Simulation summary

At the harmonic transition-state theory on optB88-vdW//rev-vdW-DF2 level, CH3CH2OH* dissociation to CH3CH2O* and H* on the Ru(0001) surface at a Cp precoverage of 1.9 nm⁻² (periodic surface cell of 1.59 square nanometres) (remark: the same calculation in rev-vdW-DF2 missed its lab check on clean surfaces' barriers; any barrier to entering the layer is left out) shows a log10 of the reaction probability per collision from the gas (300 °C, if the layer doesn't block it) of -0.8. According to LAK on r²SCAN geometries, a Ga atom (with a share of the trapped electrons; neighbours O at 1.94, 2.00, 2.01 and 2.25 Å; nearest metal Ga at 3.10 Å; 1.8 Å from the defect) at an O vacancy (charge 0; the missing O was bonded to 1 In, 1 Ga and 1 Zn; nearest metals Ga at 1.8 Å, In at 2.1 Å, Zn at 2.4 Å, Ga at 2.8 Å and Ga at 3.2 Å) in amorphous InGaZnO4 (remark: such values missed their lab check; a learned potential made the glass; it may ionize in a larger cell) has a quadrupole coupling C_Q of ⁷¹Ga of -16.7 MHz and a field-gradient asymmetry η of 0.28. According to CCSD(T)//PBE0-D3(BJ), the gas-phase reaction Zr(vinyl)4 → ZrH(vinyl)3 + C2H2 (remark: not checked against measurements) has a reaction enthalpy at 298 K of 166.8 kJ/mol. According to PW6B95-D3(BJ)//ωB97X-D3(BJ), the gas-phase ligand exchange Cu(dmap)2 + BH3 → CuH(dmap) + BH2OCH(CH2N(CH3)2)(CH3) (dmap: 1-dimethylamino-2-propoxide) (remark: not checked against measurements) has a transition-state enthalpy at 298 K (relative to the separated reactants, doublet path, step 1 of 2) of -145.0 kJ/mol.